Computed values

We ran r2SCAN+rVV10 on caesium nitrite [Amm2, No. 38] and found that its shear modulus is 7 GPa and its Young's modulus is 18 GPa.
When BaZn₂In₂N₄ [C2/m, No. 12] is calculated with DFT (r2SCAN), the density is 6.89 g/cm³, the energy above competing phases is 34 meV/atom and the cohesive energy is 3.46 eV/atom.
When TlAlS₂ [C2/c, No. 15] is calculated with DFT (r2SCAN), the volume is 26 Å³ per atom.
We ran DFT (r2SCAN) on NaRhAs [I4/mmm, No. 139] and found that its computed band gap is 0.0 eV.